First-principles data

SnSi3C4 (P-43m, #215), neutral V_C defect, 32-atom supercell; DFT (PBE) (remark: doubtful: the moment doesn't fit the electron count, so bands are partly filled on this k-mesh); net spin magnetic moment per cell: 1.887 μ_B; largest local spin magnetic moment μ_spin: 0.128 μ_B
K3Cl2Br (P-6m2, #187), neutral V_K defect (next to 6 Cl), 24-atom supercell; PBE+D3(BJ); net spin magnetic moment per cell: 0.922 μ_B; largest local spin magnetic moment μ_spin: 0.151 μ_B
beta-trisilicon tetranitride (P6_3/m, #176), C_N defect (site 1 of 2), 1-in-16 replacement; WC; net spin magnetic moment per cell: 1 μ_B; largest local spin magnetic moment μ_spin: 0.523 μ_B
LiBiF6 (R-3), Sn substituting for Bi, 1 in 4; DFT (PBE); net spin magnetic moment per cell: 1 μ_B; largest local spin magnetic moment μ_spin: 0.133 μ_B
B20 cobalt monosilicide, Fe_Co defect, 25% Fe substitution; DFT (PBE); net spin magnetic moment per cell: 0.976 μ_B; largest local spin magnetic moment μ_spin: 0.418 μ_B
YGaAl2N4 (P3m1, #156), neutral V_N defect (next to 1 Al), 32-atom supercell; revPBE; net spin magnetic moment per cell: 1 μ_B; largest local spin magnetic moment μ_spin: 0.203 μ_B
MgZn2O3 (P3m1), Fe substituting for Zn (site 4 of 4), 8.33% Fe; DFT (PBEsol) (remark: doubtful: the moment doesn't fit the electron count, so bands are partly filled on this k-mesh); net spin magnetic moment per cell: 4.184 μ_B; largest local spin magnetic moment μ_spin: 3.584 μ_B
clausthalite (lead monoselenide), neutral Se_Pb defect, 32-atom supercell; DFT (PBE) (remark: doubtful); net spin magnetic moment per cell: 0.174 μ_B; largest local spin magnetic moment μ_spin: 0.058 μ_B
SnSSe (P3m1), Nb substituting for Sn (next to 6 S), 1 in 8; hybrid DFT (HSE06) (remark: doubtful); net spin magnetic moment per cell: 0.000 μ_B; largest local spin magnetic moment μ_spin: 0.000 μ_B
InGaSeTe (P3m1, #156), Ge_Ga defect (next to 1 In and 3 Te), 1-in-8 replacement; revPBE+D3 (remark: doubtful: the moment doesn't fit the electron count, so bands are partly filled on this k-mesh); net spin magnetic moment per cell: 0.556 μ_B; largest local spin magnetic moment μ_spin: 0.093 μ_B
MgCd3Zn4O8 (Cm), Cu substituting for Zn (site 1 of 3), 25% Cu; DFT (PBEsol); net spin magnetic moment per cell: 1 μ_B; largest local spin magnetic moment μ_spin: 0.554 μ_B
InAl3O6 (R3, #146), N_O defect (3-fold site), 16.7% N substitution; DFT (PBE); net spin magnetic moment per cell: 1 μ_B; largest local spin magnetic moment μ_spin: 0.582 μ_B
In2AlN3 (P3m1, #156), C_N defect (site 1 of 6), 16.7% C substitution; DFT (r2SCAN) (remark: doubtful); net spin magnetic moment per cell: 0.323 μ_B; largest local spin magnetic moment μ_spin: 0.169 μ_B
KMnBi (P4/nmm, #129), neutral V_Mn defect, 24-atom supercell; DFT (PBEsol) (remark: doubtful: the moment doesn't fit the electron count, so bands are partly filled on this k-mesh); net spin magnetic moment per cell: 4.186 μ_B; largest local spin magnetic moment μ_spin: 3.780 μ_B
Mg3ZnTe4 (P-43m, #215), Cl_Te defect, 1-in-16 replacement; DFT (PBEsol) (remark: doubtful); net spin magnetic moment per cell: 0.247 μ_B; largest local spin magnetic moment μ_spin: 0.034 μ_B
Zn2SeS (P3m1, #156), Al_Zn defect (next to 3 S and 1 Se), 1-in-16 replacement; r2SCAN+rVV10 (remark: doubtful); net spin magnetic moment per cell: 0.002 μ_B; largest local spin magnetic moment μ_spin: 0.000 μ_B